At the r2SCAN meta-GGA level, orthorhombic Cr3La2O12 (space group Fddd, no. 70) shows a K/μ of 3.15, a longitudinal acoustic velocity of 4.77 km/s, a transverse speed of sound of 2.25 km/s, a mean acoustic wave velocity of 2.53 km/s, a θD of 301 K and a minimum lattice thermal conductivity of 0.82 W/(m·K).

According to r2SCAN meta-GGA, rhombohedral Mg17YCa (space group R3m, no. 160) (remark: metallic, and in good metals electrons carry most of the heat) has a K/μ of 1.40, a longitudinal acoustic velocity of 6.21 km/s, a transverse speed of sound of 3.76 km/s, a mean acoustic wave velocity of 4.16 km/s, a θD of 427 K and a minimum lattice thermal conductivity of 0.91 W/(m·K).

According to r2SCAN meta-GGA, Sc3AlSi2 (space group Immm) (remark: metallic, and in good metals electrons carry most of the heat) has a K/μ of 1.42, a longitudinal acoustic velocity of 7.65 km/s, a transverse speed of sound of 4.61 km/s, a mean acoustic wave velocity of 5.10 km/s, a θD of 572 K and a minimum lattice thermal conductivity of 1.3 W/(m·K).

At the r2SCAN meta-GGA level, Ca3YB24 (space group Cmmm) (remark: metallic, and in good metals electrons carry most of the heat) shows a K/μ of 1.75, a longitudinal acoustic velocity of 10.1 km/s, a transverse speed of sound of 5.77 km/s, a mean acoustic wave velocity of 6.42 km/s, a θD of 887 K and a minimum lattice thermal conductivity of 2.6 W/(m·K).

At the r2SCAN meta-GGA level, tetragonal Pd5MnAs (space group P4/mmm, no. 123) (remark: metallic, and in good metals electrons carry most of the heat) shows a K/μ of 2.59, a longitudinal acoustic velocity of 4.90 km/s, a transverse speed of sound of 2.47 km/s, a mean acoustic wave velocity of 2.77 km/s, a θD of 331 K and a minimum lattice thermal conductivity of 0.88 W/(m·K).

At the r2SCAN meta-GGA level, tetragonal AuPt2Fe (space group P4/mmm, no. 123) (remark: metallic, and in good metals electrons carry most of the heat) shows a K/μ of 3.84, a longitudinal acoustic velocity of 3.94 km/s, a transverse speed of sound of 1.73 km/s, a mean acoustic wave velocity of 1.95 km/s, a θD of 235 K and a minimum lattice thermal conductivity of 0.67 W/(m·K).

According to r2SCAN meta-GGA, monoclinic Cu2Mg2La (space group C2/m, no. 12) (remark: metallic, and in good metals electrons carry most of the heat) has a K/μ of 2.38, a longitudinal acoustic velocity of 4.26 km/s, a transverse speed of sound of 2.21 km/s, a mean acoustic wave velocity of 2.48 km/s, a θD of 264 K and a minimum lattice thermal conductivity of 0.62 W/(m·K).

According to r2SCAN meta-GGA, MoMnAs2 (space group Pmn21) (remark: metallic, and in good metals electrons carry most of the heat) has a K/μ of 1.46, a longitudinal acoustic velocity of 5.42 km/s, a transverse speed of sound of 3.24 km/s, a mean acoustic wave velocity of 3.59 km/s, a θD of 423 K and a minimum lattice thermal conductivity of 1.0 W/(m·K).

According to r2SCAN+rVV10, BiAlSe (space group P21/m) has a K/μ of 1.63, a longitudinal acoustic velocity of 2.49 km/s, a transverse speed of sound of 1.45 km/s, a mean acoustic wave velocity of 1.61 km/s, a θD of 154 K and a minimum lattice thermal conductivity of 0.31 W/(m·K).

At the r2SCAN meta-GGA level, monoclinic ZnIr2Y2 (space group C2/c, no. 15) (remark: metallic, and in good metals electrons carry most of the heat) shows a K/μ of 2.82, a longitudinal acoustic velocity of 4.05 km/s, a transverse speed of sound of 1.99 km/s, a mean acoustic wave velocity of 2.23 km/s, a θD of 244 K and a minimum lattice thermal conductivity of 0.60 W/(m·K).

According to r2SCAN meta-GGA, orthorhombic AlHfGe (space group Cmcm, no. 63) (remark: metallic, and in good metals electrons carry most of the heat) has a K/μ of 1.68, a longitudinal acoustic velocity of 4.87 km/s, a transverse speed of sound of 2.80 km/s, a mean acoustic wave velocity of 3.11 km/s, a θD of 356 K and a minimum lattice thermal conductivity of 0.86 W/(m·K).

At the r2SCAN meta-GGA level, rhombohedral Fe3CrHf2 (space group R-3m, no. 166) (remark: metallic, and in good metals electrons carry most of the heat) shows a K/μ of 1.85, a longitudinal acoustic velocity of 4.76 km/s, a transverse speed of sound of 2.67 km/s, a mean acoustic wave velocity of 2.97 km/s, a θD of 363 K and a minimum lattice thermal conductivity of 0.94 W/(m·K).

According to r2SCAN meta-GGA, rhombohedral HoNaS2 (space group R-3m, no. 166) has a K/μ of 1.47, a longitudinal acoustic velocity of 4.55 km/s, a transverse speed of sound of 2.72 km/s, a mean acoustic wave velocity of 3.01 km/s, a θD of 318 K and a minimum lattice thermal conductivity of 0.70 W/(m·K).

According to r2SCAN meta-GGA, MgIn6Ga (space group P4/mmm) (remark: metallic, and in good metals electrons carry most of the heat) has a K/μ of 5.49, a longitudinal acoustic velocity of 2.89 km/s, a transverse speed of sound of 1.11 km/s, a mean acoustic wave velocity of 1.26 km/s, a θD of 129 K and a minimum lattice thermal conductivity of 0.34 W/(m·K).

At the r2SCAN meta-GGA level, Co3Se4 (space group C2/m) shows a K/μ of 1.67, a longitudinal acoustic velocity of 4.66 km/s, a transverse speed of sound of 2.68 km/s, a mean acoustic wave velocity of 2.98 km/s, a θD of 346 K and a minimum lattice thermal conductivity of 0.85 W/(m·K).

According to r2SCAN meta-GGA, tetragonal Ga2Co3Mg (space group P4/mmm, no. 123) (remark: metallic, and in good metals electrons carry most of the heat) has a K/μ of 1.28, a longitudinal acoustic velocity of 5.44 km/s, a transverse speed of sound of 3.36 km/s, a mean acoustic wave velocity of 3.71 km/s, a θD of 476 K and a minimum lattice thermal conductivity of 1.3 W/(m·K).

At the r2SCAN meta-GGA level, Ca2Ir2ZnAl3 (space group Cm) (remark: metallic, and in good metals electrons carry most of the heat) shows a K/μ of 1.70, a longitudinal acoustic velocity of 4.06 km/s, a transverse speed of sound of 2.33 km/s, a mean acoustic wave velocity of 2.59 km/s, a θD of 284 K and a minimum lattice thermal conductivity of 0.66 W/(m·K).

According to r2SCAN meta-GGA, tetragonal ordered Hf0.2Ti0.8Ir (space group P4/mmm, no. 123) (remark: metallic, and in good metals electrons carry most of the heat) has a K/μ of 2.66, a longitudinal acoustic velocity of 4.99 km/s, a transverse speed of sound of 2.50 km/s, a mean acoustic wave velocity of 2.80 km/s, a θD of 336 K and a minimum lattice thermal conductivity of 0.90 W/(m·K).

According to r2SCAN meta-GGA, orthorhombic Sn2PdSr (space group Cmcm, no. 63) (remark: metallic, and in good metals electrons carry most of the heat) has a K/μ of 2.50, a longitudinal acoustic velocity of 3.46 km/s, a transverse speed of sound of 1.77 km/s, a mean acoustic wave velocity of 1.98 km/s, a θD of 200 K and a minimum lattice thermal conductivity of 0.45 W/(m·K).

At the r2SCAN meta-GGA level, BaMnAsF (space group P4/nmm) shows a K/μ of 1.66, a longitudinal acoustic velocity of 4.21 km/s, a transverse speed of sound of 2.43 km/s, a mean acoustic wave velocity of 2.70 km/s, a θD of 287 K and a minimum lattice thermal conductivity of 0.65 W/(m·K).

According to r2SCAN meta-GGA, monoclinic Sc6GeP2S3 (space group C2/m, no. 12) (remark: metallic, and in good metals electrons carry most of the heat) has a K/μ of 1.44, a longitudinal acoustic velocity of 7.10 km/s, a transverse speed of sound of 4.26 km/s, a mean acoustic wave velocity of 4.71 km/s, a θD of 529 K and a minimum lattice thermal conductivity of 1.2 W/(m·K).

According to r2SCAN meta-GGA, Ca4Pt2Zn3 (space group C2/m) (remark: metallic, and in good metals electrons carry most of the heat) has a K/μ of 2.02, a longitudinal acoustic velocity of 3.62 km/s, a transverse speed of sound of 1.98 km/s, a mean acoustic wave velocity of 2.21 km/s, a θD of 229 K and a minimum lattice thermal conductivity of 0.51 W/(m·K).

At the r2SCAN meta-GGA level, tetragonal Zn2ScY2 (space group P4/mbm, no. 127) (remark: metallic, and in good metals electrons carry most of the heat) shows a K/μ of 2.09, a longitudinal acoustic velocity of 4.59 km/s, a transverse speed of sound of 2.48 km/s, a mean acoustic wave velocity of 2.77 km/s, a θD of 287 K and a minimum lattice thermal conductivity of 0.64 W/(m·K).

According to r2SCAN meta-GGA, tetragonal Ir4Mg8Sr (space group I4/mmm, no. 139) (remark: metallic, and in good metals electrons carry most of the heat) has a K/μ of 3.16, a longitudinal acoustic velocity of 4.26 km/s, a transverse speed of sound of 2.01 km/s, a mean acoustic wave velocity of 2.26 km/s, a θD of 254 K and a minimum lattice thermal conductivity of 0.65 W/(m·K).

At the r2SCAN meta-GGA level, monoclinic Cu2Hf4S (space group C2/m, no. 12) (remark: metallic, and in good metals electrons carry most of the heat) shows a K/μ of 2.27, a longitudinal acoustic velocity of 4.40 km/s, a transverse speed of sound of 2.32 km/s, a mean acoustic wave velocity of 2.59 km/s, a θD of 294 K and a minimum lattice thermal conductivity of 0.73 W/(m·K).

According to r2SCAN+rVV10, CuAu-ordered In0.5Ga0.5Sb has a K/μ of 1.84, a longitudinal acoustic velocity of 3.91 km/s, a transverse speed of sound of 2.20 km/s, a mean acoustic wave velocity of 2.44 km/s, a θD of 230 K and a minimum lattice thermal conductivity of 0.46 W/(m·K).

At the r2SCAN meta-GGA level, tetragonal Sr3BN3 (space group P4/mmm, no. 123) shows a K/μ of 3.44, a longitudinal acoustic velocity of 4.85 km/s, a transverse speed of sound of 2.22 km/s, a mean acoustic wave velocity of 2.50 km/s, a θD of 286 K and a minimum lattice thermal conductivity of 0.77 W/(m·K).

According to r2SCAN meta-GGA, orthorhombic Rh3RuSc4 (space group Pmmm, no. 47) (remark: metallic, and in good metals electrons carry most of the heat) has a K/μ of 2.21, a longitudinal acoustic velocity of 5.71 km/s, a transverse speed of sound of 3.03 km/s, a mean acoustic wave velocity of 3.39 km/s, a θD of 397 K and a minimum lattice thermal conductivity of 1.0 W/(m·K).

According to r2SCAN meta-GGA, monoclinic Zn2Ni4Y2La (space group C2/m, no. 12) (remark: metallic, and in good metals electrons carry most of the heat) has a K/μ of 2.98, a longitudinal acoustic velocity of 4.43 km/s, a transverse speed of sound of 2.13 km/s, a mean acoustic wave velocity of 2.40 km/s, a θD of 272 K and a minimum lattice thermal conductivity of 0.70 W/(m·K).

At the r2SCAN meta-GGA level, monoclinic GaZn6Rh2 (space group C2/m, no. 12) (remark: metallic, and in good metals electrons carry most of the heat) shows a K/μ of 2.80, a longitudinal acoustic velocity of 4.71 km/s, a transverse speed of sound of 2.32 km/s, a mean acoustic wave velocity of 2.60 km/s, a θD of 324 K and a minimum lattice thermal conductivity of 0.91 W/(m·K).

At the r2SCAN meta-GGA level, tetragonal Ni3Co (space group P4/nmm, no. 129) (remark: metallic, and in good metals electrons carry most of the heat) shows a K/μ of 2.00, a longitudinal acoustic velocity of 6.29 km/s, a transverse speed of sound of 3.44 km/s, a mean acoustic wave velocity of 3.84 km/s, a θD of 521 K and a minimum lattice thermal conductivity of 1.5 W/(m·K).

According to r2SCAN+U, monoclinic WFe4Sr5O15 (space group C2/m, no. 12) has a K/μ of 1.88, a longitudinal acoustic velocity of 6.77 km/s, a transverse speed of sound of 3.78 km/s, a mean acoustic wave velocity of 4.21 km/s, a θD of 548 K and a minimum lattice thermal conductivity of 1.5 W/(m·K).